Simulation summary

* In-Ga-Zn oxide (amorphous, 5:1:6 metal atomic ratio), In atom (neighbours O at 2.05, 2.07 and 2.12 Å; nearest metal Zn at 2.73 Å; 1.63 Å from the defect) with the most spin in its sphere at an O vacancy (charge +1; the missing O was bonded to 1 In and 3 Zn; nearest metals In at 1.6 Å, Zn at 2.0 Å, Zn at 2.2 Å, Zn at 2.6 Å and Zn at 3.0 Å): r2SCAN meta-GGA (remark: a learned potential made the glass; this form is never the stable one in HSE06) s-projected atomic spin population (PAW sphere) 0.083 electrons, p-projected spin density integrated over the atomic PAW sphere 0.081 electrons, d component of the site-projected spin magnetisation (PAW sphere) 0.008 electrons
* a-Ga2O3, Ga atom (neighbours O at 1.84, 1.86, 1.86, 1.94 and 2.10 Å; nearest metal Ga at 2.87 Å; 4.7 Å from the defect) at an O vacancy holding one H (charge 0; as H on metal; the missing O was bonded to 3 Ga; nearest metals Ga at 1.4 Å, Ga at 1.8 Å, Ga at 2.6 Å, Ga at 3.4 Å and Ga at 3.5 Å): LAK on r²SCAN geometries (remark: a learned potential made the glass; this form is never the stable one in HSE06) s-projected atomic spin population (PAW sphere) 0.003 electrons, p-projected spin density integrated over the atomic PAW sphere 0.004 electrons, d component of the site-projected spin magnetisation (PAW sphere) 0.001 electrons
* amorphous In-Ga-Zn oxide (In:Ga:Zn = 1:1:2), Zn atom (neighbours O at 1.93, 1.94 and 2.23 Å; nearest metal Zn at 2.61 Å; 1.74 Å from the defect) with the most spin in its sphere at an O vacancy (charge +1; the missing O was bonded to 1 In, 1 Ga and 2 Zn; nearest metals Zn at 1.7 Å, Zn at 2.0 Å, In at 2.3 Å, Ga at 2.9 Å and Ga at 3.7 Å): r2SCAN meta-GGA (remark: a learned potential made the glass; this form is never the stable one in HSE06) s-projected atomic spin population (PAW sphere) 0.076 electrons, p-projected spin density integrated over the atomic PAW sphere 0.064 electrons, d component of the site-projected spin magnetisation (PAW sphere) 0.005 electrons
* amorphous InGaZnO4 of low density (5.24 g/cm³), In atom (neighbours O at 2.02, 2.11, 2.13, 2.15 and 2.18 Å; nearest metal In at 3.10 Å; 4.56 Å from the defect) at interstitial H (charge 0; as H on metal; nearest metals Zn at 1.7 Å, Zn at 2.3 Å, Zn at 2.9 Å, Ga at 3.1 Å and In at 3.4 Å): r2SCAN meta-GGA (remark: a learned potential made the glass; this form is never the stable one in HSE06) s-projected atomic spin population (PAW sphere) 0.001 electrons, p-projected spin density integrated over the atomic PAW sphere 0.003 electrons, d component of the site-projected spin magnetisation (PAW sphere) 0.002 electrons
* In-Ga-Zn oxide (amorphous, 2:3:1 metal atomic ratio), In atom (neighbours O at 2.06, 2.10, 2.16, 2.24, 2.27 and 2.36 Å; nearest metal Ga at 3.15 Å; 5.46 Å from the defect) at an O vacancy (charge +1; the missing O was bonded to 1 In and 2 Ga; nearest metals Ga at 1.7 Å, In at 2.1 Å, Ga at 2.3 Å, Ga at 3.2 Å and Ga at 3.7 Å): LAK on r²SCAN geometries (remark: a learned potential made the glass; this form is never the stable one in HSE06) s-projected atomic spin population (PAW sphere) 0.002 electrons, p-projected spin density integrated over the atomic PAW sphere 0.002 electrons, d component of the site-projected spin magnetisation (PAW sphere) 0.001 electrons
* a-GaZnO (Ga:Zn = 1:5), Zn atom (neighbours O at 1.90, 1.96 and 2.06 Å; nearest metal Zn at 2.65 Å; 1.83 Å from the defect) with the most spin in its sphere at an O vacancy (charge +1; the missing O was bonded to 4 Zn; nearest metals Zn at 1.8 Å, Zn at 1.9 Å, Zn at 2.0 Å, Zn at 2.4 Å and Zn at 3.1 Å): LAK on r²SCAN geometries (remark: a learned potential made the glass; this form is never the stable one in HSE06) s-projected atomic spin population (PAW sphere) 0.065 electrons, p-projected spin density integrated over the atomic PAW sphere 0.063 electrons, d component of the site-projected spin magnetisation (PAW sphere) 0.007 electrons
* amorphous In-Ga-Zn oxide (In:Ga:Zn = 1:2:1), In atom (neighbours O at 2.09, 2.09, 2.15, 2.18, 2.24 and 2.34 Å; nearest metal Ga at 2.96 Å; 5.2 Å from the defect) at an O vacancy (charge +1; the missing O was bonded to 1 In and 2 Ga; nearest metals Ga at 1.7 Å, In at 2.7 Å, Ga at 2.9 Å, Ga at 3.0 Å and Zn at 3.1 Å): LAK on r²SCAN geometries (remark: a learned potential made the glass; this form is never the stable one in HSE06) s-projected atomic spin population (PAW sphere) 0.001 electrons, p-projected spin density integrated over the atomic PAW sphere 0.001 electrons, d component of the site-projected spin magnetisation (PAW sphere) 0.001 electrons
* a-GaZnO (Ga:Zn = 2:1), Ga atom (neighbours O at 1.86, 1.87, 1.91 and 2.11 Å; nearest metal Ga at 2.65 Å; 4.86 Å from the defect) at an O vacancy holding one H (charge 0; as H on metal; the missing O was bonded to 2 Ga and 2 Zn; nearest metals Zn at 1.7 Å, Ga at 2.1 Å, Zn at 2.4 Å, Ga at 2.5 Å and Ga at 3.5 Å): HSE06 on r²SCAN geometries (remark: a learned potential made the glass; this form is never the stable one in HSE06) s-projected atomic spin population (PAW sphere) 0.044 electrons, p-projected spin density integrated over the atomic PAW sphere 0.032 electrons, d component of the site-projected spin magnetisation (PAW sphere) 0.016 electrons
* In-Ga-Zn oxide (amorphous, 2:1:2 metal atomic ratio), In atom (neighbours O at 2.09, 2.14 and 2.15 Å; nearest metal Ga at 2.95 Å; 1.79 Å from the defect) with the most spin in its sphere at an O vacancy holding one H (charge 0; as H on metal; the missing O was bonded to 2 In and 1 Ga; nearest metals Ga at 1.6 Å, In at 1.8 Å, In at 3.2 Å, Ga at 3.2 Å and Zn at 3.5 Å): LAK on r²SCAN geometries (remark: a learned potential made the glass; this form is never the stable one in HSE06) s-projected atomic spin population (PAW sphere) 0.181 electrons, p-projected spin density integrated over the atomic PAW sphere 0.105 electrons, d component of the site-projected spin magnetisation (PAW sphere) -0.005 electrons
* amorphous In-Ga oxide (In:Ga = 1:5), O atom (neighbours Ga at 1.78 Å (which has 3 O), In at 2.09 Å (6 O), In at 2.19 Å (6 O); 3.19 Å from the defect) at an O vacancy holding one H (charge 0; as H on metal; the missing O was bonded to 1 In and 2 Ga; nearest metals In at 1.9 Å, Ga at 2.0 Å, Ga at 2.3 Å, Ga at 3.2 Å and Ga at 3.6 Å): r2SCAN meta-GGA (remark: a learned potential made the glass; this form is never the stable one in HSE06) s-projected atomic spin population (PAW sphere) 0.002 electrons, p-projected spin density integrated over the atomic PAW sphere 0.044 electrons
* amorphous Ga-Zn oxide (Ga:Zn = 1:1), Ga atom (neighbours O at 1.82, 1.82, 1.85 and 1.90 Å; nearest metal Zn at 3.07 Å; 4.17 Å from the defect) at an O vacancy holding two H (charge +1; as H2; the missing O was bonded to 2 Ga and 2 Zn; nearest metals Ga at 1.9 Å, Zn at 2.4 Å, Zn at 3.0 Å, Zn at 3.0 Å and Ga at 3.1 Å): r2SCAN meta-GGA (remark: a learned potential made the glass; this form is never the stable one in HSE06) s-projected atomic spin population (PAW sphere) 0.003 electrons, p-projected spin density integrated over the atomic PAW sphere 0.002 electrons, d component of the site-projected spin magnetisation (PAW sphere) 0.001 electrons
* In-Ga-Zn oxide (amorphous, 2:1:3 metal atomic ratio), O atom (neighbours Zn at 1.93 Å (which has 5 O), In at 2.03 Å (4 O), In at 2.08 Å (5 O); 3.21 Å from the defect) at an O vacancy (charge +1; the missing O was bonded to 1 In and 2 Zn; nearest metals Zn at 1.5 Å, In at 2.0 Å, Zn at 2.6 Å, Zn at 3.3 Å and Zn at 3.4 Å): r2SCAN meta-GGA (remark: a learned potential made the glass; it may ionize in a larger cell; this form is never the stable one in HSE06) s-projected atomic spin population (PAW sphere) 0.006 electrons, p-projected spin density integrated over the atomic PAW sphere 0.064 electrons
* amorphous In-Zn oxide (In:Zn = 2:1), In atom (neighbours O at 2.08, 2.09, 2.14, 2.18 and 2.19 Å; nearest metal Zn at 3.07 Å; 4.25 Å from the defect) at interstitial H (charge 0; as H on metal; nearest metals Zn at 1.7 Å, In at 2.3 Å, Zn at 2.4 Å, Zn at 2.6 Å and In at 3.2 Å): r2SCAN meta-GGA (remark: a learned potential made the glass; the structure isn't a minimum in HSE06; this form is never the stable one in HSE06) s-projected atomic spin population (PAW sphere) -0.002 electrons, p-projected spin density integrated over the atomic PAW sphere -0.001 electrons, d component of the site-projected spin magnetisation (PAW sphere) 0.001 electrons
* In-Ga-Zn oxide (amorphous, 5:1:3 metal atomic ratio), H atom (neighbours Zn at 1.69 Å (which has 4 O), In at 2.20 Å (5 O); nearest O at 2.42 and 2.42 Å) with the most spin in its sphere at interstitial H (charge 0; as H on metal; nearest metals Zn at 1.7 Å, In at 2.2 Å, Zn at 2.6 Å, Ga at 3.0 Å and Ga at 3.2 Å): LAK on r²SCAN geometries (remark: a learned potential made the glass; the structure isn't a minimum in HSE06; this form is never the stable one in HSE06) s-projected atomic spin population (PAW sphere) 0.221 electrons
* In-Ga-Zn oxide (amorphous, 1:1:4 metal atomic ratio), O atom (neighbours Ga at 1.85 Å (which has 3 O), Ga at 1.85 Å (4 O), Zn at 1.99 Å (4 O); 3.13 Å from the defect) at an O vacancy (charge +1; the missing O was bonded to 1 Ga and 2 Zn; nearest metals Ga at 1.8 Å, Zn at 2.0 Å, Zn at 2.3 Å, Zn at 3.1 Å and Zn at 3.1 Å): HSE06 on r²SCAN geometries (remark: a learned potential made the glass; this form is never the stable one in HSE06) s-projected atomic spin population (PAW sphere) 0.005 electrons, p-projected spin density integrated over the atomic PAW sphere 0.050 electrons
* amorphous In-Ga oxide (In:Ga = 1:2), In atom (neighbours O at 2.07, 2.09, 2.11, 2.18 and 2.44 Å; nearest metal Ga at 3.12 Å; 2.35 Å from the defect) at an O vacancy (charge +1; the missing O was bonded to 2 In and 1 Ga; nearest metals Ga at 1.7 Å, In at 2.0 Å, In at 2.3 Å, Ga at 3.4 Å and Ga at 3.4 Å): r2SCAN meta-GGA (remark: a learned potential made the glass; this form is never the stable one in HSE06) s-projected atomic spin population (PAW sphere) 0.003 electrons, p-projected spin density integrated over the atomic PAW sphere 0.001 electrons, d component of the site-projected spin magnetisation (PAW sphere) 0.002 electrons
* a-InZnO (In:Zn = 1:1), Zn atom (neighbours O at 1.93, 1.96 and 1.97 Å; nearest metal In at 3.07 Å; 1.89 Å from the defect) at an O vacancy (charge +1; the missing O was bonded to 2 In and 3 Zn; nearest metals Zn at 1.9 Å, In at 2.2 Å, Zn at 2.4 Å, Zn at 2.6 Å and In at 2.6 Å): HSE06 on r²SCAN geometries (remark: a learned potential made the glass; it may ionize in a larger cell; this form is never the stable one in HSE06) s-projected atomic spin population (PAW sphere) 0.031 electrons, p-projected spin density integrated over the atomic PAW sphere 0.040 electrons, d component of the site-projected spin magnetisation (PAW sphere) 0.011 electrons
* amorphous In-Zn oxide (In:Zn = 1:5), In atom (neighbours O at 2.13, 2.14, 2.15, 2.16 and 2.18 Å; nearest metal Zn at 2.92 Å; 4.47 Å from the defect) at interstitial H (charge 0; as H on metal; nearest metals Zn at 1.8 Å, In at 2.0 Å, Zn at 2.8 Å, Zn at 2.9 Å and Zn at 3.0 Å): r2SCAN meta-GGA (remark: a learned potential made the glass; the structure isn't a minimum in HSE06; this form is never the stable one in HSE06) s-projected atomic spin population (PAW sphere) -0.001 electrons, p-projected spin density integrated over the atomic PAW sphere 0.000 electrons, d component of the site-projected spin magnetisation (PAW sphere) 0.001 electrons
* a-GaZnO (Ga:Zn = 1:2), Zn atom (neighbours O at 1.91, 1.93, 2.05 and 2.08 Å; nearest metal Zn at 2.92 Å; 4.96 Å from the defect) at an O vacancy holding one H (charge 0; as H on metal; the missing O was bonded to 2 Ga and 2 Zn; nearest metals Ga at 1.8 Å, Zn at 2.6 Å, Zn at 2.8 Å, Zn at 3.3 Å and Ga at 3.4 Å): r2SCAN meta-GGA (remark: a learned potential made the glass; this form is never the stable one in HSE06) s-projected atomic spin population (PAW sphere) -0.002 electrons, p-projected spin density integrated over the atomic PAW sphere -0.002 electrons, d component of the site-projected spin magnetisation (PAW sphere) 0.002 electrons
* amorphous In-Ga-Zn oxide (In:Ga:Zn = 1:3:6), Ga atom (neighbours O at 1.83, 1.84, 1.87 and 1.90 Å; nearest metal Zn at 2.96 Å; 2.39 Å from the defect) at interstitial H (charge 0; as H on metal; nearest metals Zn at 1.8 Å, Zn at 1.8 Å, Ga at 2.4 Å, Ga at 2.7 Å and Zn at 3.0 Å): HSE06 on r²SCAN geometries (remark: a learned potential made the glass; the structure isn't a minimum in HSE06; this form is never the stable one in HSE06) s-projected atomic spin population (PAW sphere) -0.002 electrons, p-projected spin density integrated over the atomic PAW sphere -0.003 electrons, d component of the site-projected spin magnetisation (PAW sphere) 0.000 electrons
* In-Ga-Zn oxide (amorphous, 2:1:1 metal atomic ratio), Zn atom (neighbours O at 1.87, 1.95, 1.97 and 2.12 Å; nearest metal Zn at 2.87 Å; 4.55 Å from the defect) at interstitial H (charge 0; as H on metal; nearest metals In at 1.9 Å, Ga at 2.5 Å, In at 3.0 Å, Zn at 3.2 Å and In at 3.3 Å): HSE06 on r²SCAN geometries (remark: a learned potential made the glass; the structure isn't a minimum in HSE06; this form is never the stable one in HSE06) s-projected atomic spin population (PAW sphere) -0.001 electrons, p-projected spin density integrated over the atomic PAW sphere 0.001 electrons, d component of the site-projected spin magnetisation (PAW sphere) 0.005 electrons
* a-InZnO (In:Zn = 5:1), H atom (neighbours Zn at 1.77 Å (which has 3 O), In at 1.95 Å (5 O); nearest O at 2.74 and 2.82 Å; H at 1.74 Å) at an O vacancy holding two H (charge +1; as two H on metals; the missing O was bonded to 4 In and 1 Zn; nearest metals Zn at 1.9 Å, In at 2.4 Å, In at 2.6 Å, In at 2.8 Å and In at 2.8 Å): HSE06 on r²SCAN geometries (remark: a learned potential made the glass; the structure isn't a minimum in HSE06; this form is never the stable one in HSE06) s-projected atomic spin population (PAW sphere) 0.110 electrons
* amorphous In-Zn oxide (In:Zn = 1:3), In atom (neighbours O at 2.09, 2.14, 2.20, 2.21 and 2.41 Å; nearest metal Zn at 3.12 Å; 2.09 Å from the defect) at an O vacancy (charge +1; the missing O was bonded to 2 In and 2 Zn; nearest metals Zn at 1.8 Å, In at 2.1 Å, Zn at 2.2 Å, In at 2.9 Å and Zn at 3.0 Å): r2SCAN meta-GGA (remark: a learned potential made the glass; it may ionize in a larger cell; this form is never the stable one in HSE06) s-projected atomic spin population (PAW sphere) 0.038 electrons, p-projected spin density integrated over the atomic PAW sphere 0.030 electrons, d component of the site-projected spin magnetisation (PAW sphere) 0.009 electrons
* a-InGaO (In:Ga = 2:1), O atom (neighbours Ga at 1.84 Å (which has 4 O), In at 2.20 Å (5 O), In at 2.54 Å (6 O), In at 2.59 Å (5 O); 2.28 Å from the defect) at an O vacancy (charge +1; the missing O was bonded to 3 In and 1 Ga; nearest metals In at 1.9 Å, In at 2.1 Å, Ga at 2.2 Å, In at 2.7 Å and Ga at 3.3 Å): r2SCAN meta-GGA (remark: a learned potential made the glass; this form is never the stable one in HSE06) s-projected atomic spin population (PAW sphere) 0.005 electrons, p-projected spin density integrated over the atomic PAW sphere 0.052 electrons
* amorphous Ga-Zn oxide (Ga:Zn = 5:1), O atom (neighbours Ga at 1.90 Å (which has 3 O), Ga at 1.91 Å (4 O), Ga at 1.92 Å (4 O); 3.18 Å from the defect) at an O vacancy holding one H (charge 0; as H on metal; the missing O was bonded to 3 Ga; nearest metals Ga at 1.7 Å, Ga at 1.8 Å, Ga at 2.4 Å, Ga at 3.4 Å and Ga at 3.7 Å): HSE06 on r²SCAN geometries (remark: a learned potential made the glass; this form is never the stable one in HSE06) s-projected atomic spin population (PAW sphere) 0.006 electrons, p-projected spin density integrated over the atomic PAW sphere 0.047 electrons